Within DD-RSH-CAM, a substitutional Ge impurity at the Mo site (GeMo) in 2H-MoS2 in P63/mmc, #194 is found to have a d_min(Ge–S), q = -1 of 2.38 angstrom and an off-centre displacement of the Ge atom at charge -1 of 0.05 angstrom.